| Crystal | Symmetry | System | Functional | Log10 of Na's tracer diffusion coefficient (or its upper limit) at 600 K with 2% of its sites empty, in dynamics under a universal potential [cm²/s] | Log10 of Na's ionic conductivity (or its upper limit) at 600 K with 2% of its sites empty, in dynamics under a universal potential [S/cm] |
|---|---|---|---|---|---|
| orthorhombic sodium monosulfide (Na₂S) | No. 62 | element: Na, temperature: 600, vacancies: 2 | PET-MAD, by classical dynamics | -5.93 | -0.82 |